Simulation summary

| Crystal | System | Theory | Remark | E_seg relative to a substitutional site in bulk RuAl (negative if bound) [eV] |
|---|---|---|---|---|
| Si substituting for Ru at the Σ5 (310)[001] symmetric tilt grain boundary in CsCl-type RuAl | substituting for Ru 1.7 Å from the boundary plane, one solute atom per 0.84 nm² | r2SCAN | not checked against measurements | -0.45 |